DFT results

With HSE06-D3(BJ)//r2SCAN+rVV10, we obtain for the etch step (*N)2(*NH)Ge(NH2) + HF(g) + H2O(g) → (*N)2(*NH)GeF + H2O(g) + NH3(g) (HF replacing NH2, with H2O as the proton's relay; Ge in place of the reacting Si atom) on β-Si$_{3}$N$_{4}$(0001) with 6.0 × 10¹⁴ NH$_{2}$/cm² and 6.0 × 10¹⁴ NH/cm² (computational cell spanning 1.50 nm² in the surface plane) (remark: not checked against measurements) an E$_{coads}$ (both molecules before reaction, negative when bound) of -1.42 eV.
Calculations on the reaction O-H* + BCl3 + pyridine → O-BCl2* + pyridine·HCl (first ligand exchange) on α-cristobalite SiO$_{2}$(101) surface with 4.9 single silanol groups/nm² (calculated in a cell of 1.63 square nanometers) with rev-vdW-DF2//r2SCAN+rVV10 (remark: not checked against measurements) yield a ΔE$_{coads}$, both molecules before reaction, negative if bound of -2.14 eV, an overall reaction energy ΔE (isolated reactants → isolated products) of -1.08 eV, a net energy change for adsorption plus surface reaction, starting from separated reactants and excluding product desorption of -2.45 eV and a gaseous product desorption energy of 1.37 eV.
With rev-vdW-DF2//r2SCAN+rVV10, we obtain for the etch step (*O)2Si(OH)2 + H2O(g) + H2O(g) → (*O)Si(OH)3 + *OH + H2O(g) (H2O breaking the Si-O back bond, with a second H2O as the proton's relay; once the site has reacted with 1 H2O) on amorphous Si$_{2}$N$_{2}$O with 1.7 × 10¹⁴ NH$_{2}$/cm², 3.4 × 10¹⁴ OH/cm² and 3.4 × 10¹⁴ NH/cm² (scission of the 1.65 Å bond at the Si with starting Si-O bonds of 1.61, 1.62, 1.64 and 1.65 Å, in-plane cell area 1.18 nm²) (remark: not checked against measurements; one patch of a glass that a learned potential made; one site of one small amorphous model; the reference surface relaxed to a lower form; the surface is metastable, as it has a lower form) an E$_{coads}$ (both molecules before reaction, negative when bound) of -1.39 eV and a ΔE$_{rxn}$ (separated reactants → separated products, best site found) of -1.01 eV.
With RPBE//r2SCAN+rVV10, we obtain for the etch step *Al + *NH2 + HF(g) + NH3(g) → *Al-F + NH3(g) + NH3(g) (HF turning NH2 into NH3, with NH3 as the proton's relay) on NH$_{2}$/H-terminated AlN(10$\bar{1}$0) (one NH$_{2}$ per surface Al, one H per surface N) (computational cell spanning 0.93 nm² in the surface plane) (remark: not checked against measurements) an E$_{coads}$ (both molecules before reaction, negative when bound) of -0.40 eV, an overall reaction energy (isolated reactants to isolated products) of -1.56 eV and an energy of reaction from infinitely separated reactants to surface-bound products prior to desorption of -0.41 eV.
With HSE06-D3(BJ)//r2SCAN+rVV10, we obtain for the etch step (*Ge)(*Si)Ge(OH)2 + H2O(g) + H2O(g) → (*Si)Ge(OH)3 + *GeH + H2O(g) (H2O breaking the Ge-Ge back bond, with a second H2O as the proton's relay; once the site has reacted with 1 H2O) on Si$_{0.5}$Ge$_{0.5}$(100)-2×1 with one H saturating the dangling bond of each dimer atom (the Ge whose 2.44 Å bond is severed, initially bonded to O (1.79, 1.80 Å), Si (2.40 Å) and Ge (2.44 Å), simulation cell of 1.22 nm²) (remark: not checked against measurements; one random arrangement of the alloy) an E$_{coads}$ (both molecules before reaction, negative when bound) of -1.03 eV, an overall reaction energy (isolated reactants to isolated products) of 0.37 eV, an energy of reaction from infinitely separated reactants to surface-bound products prior to desorption of -0.07 eV and a desorption energy of the gas-phase product of 0.44 eV.
With RPBE//r2SCAN+rVV10, we obtain for the etch step (*Si)3CH + HF(g) + H2O(g) → (*Si)3CF + H2(g) + H2O(g) (HF replacing H, with H2O as the proton's relay) on H-terminated 4H-SiC(000$\bar{1}$) (one H per surface C atom) (computational cell spanning 0.98 nm² in the surface plane) (remark: not checked against measurements; on the hexagonally stacked one of this polytype's two terraces) an E$_{coads}$ (both molecules before reaction, negative when bound) of -0.26 eV and an overall reaction energy (isolated reactants to isolated products) of 1.44 eV.
With rev-vdW-DF2//r2SCAN+rVV10, we obtain for the etch step (*Ge)2(*GeH)Ge(OH) + HF(g) + H2O(g) → (*Ge)(*GeH)GeF(OH) + *GeH + H2O(g) (HF breaking the Ge-Ge back bond, with H2O as the proton's relay) on Ge(100)-2×1 with each dimer capped by one OH and one H and all OH aligned along one side of the row (at the Ge that loses its 2.44 Å bond, starting from O at 1.80 Å and Ge at 2.44, 2.45, 2.52 Å, 1.28 nm² surface cell) (remark: not checked against measurements) an E$_{coads}$ (both molecules before reaction, negative when bound) of -1.54 eV, an overall reaction energy (isolated reactants to isolated products) of -0.05 eV, a ΔE$_{rxn}$ (separated reactants → separated products, best site found) of -0.11 eV, an energy of reaction from infinitely separated reactants to surface-bound products prior to desorption of -0.60 eV and a desorption energy of the gas-phase product of 0.55 eV.